Calculated properties

Formula; Case; Theory; Remark; Peak cross-section of the O K-edge absorption (1st of 2 peaks) [Mb]; Peak cross-section of the O K-edge absorption (2nd of 2 peaks) [Mb]
amorphous InGaZnO4; "O atom (neighbours Ga at 1.87 Å (which has 4 O), Ga at 1.92 Å (5 O), In at 2.09 Å (5 O); 2.91 Å from the defect) at an O vacancy (charge 0; the missing O was bonded to 2 In and 1 Ga; nearest metals In at 1.4 Å, Ga at 1.7 Å, In at 2.2 Å, Ga at 3.7 Å and Ga at 3.7 Å), 1 eV broadening, energy scale calibrated to ZnO's measured peak"; LAK with a full core hole on r2SCAN geometries; "not checked against measurements; a learned potential made the glass"; 1.19; 0.54